Calculated properties

With r2SCAN+rVV10, we obtain for a freestanding GaN thin film with (11-20) orientation and 5 cation layers derived from the wurtzite structure (P63mc) (bare surfaces) (remark: not checked against measurements) an avg. bond length of surface N (CN = 3) of 1.87 Å and an average Bader charge of 3-fold coordinated surface N of -1.53 e.
Calculations on a freestanding AlN thin film with (10-10) orientation and 6 cation layers derived from the wurtzite structure (P63mc) (under -2% biaxial strain, clean surfaces) with r2SCAN+rVV10 (remark: not checked against measurements) yield an avg. bond length of surface N (CN = 3) of 1.80 Å, an average Bader charge of 3-fold coordinated surface N of -2.33 e, an avg. bond length of surface N (CN = 4) of 1.86 Å and an average Bader charge of 4-fold coordinated surface N of -2.43 e.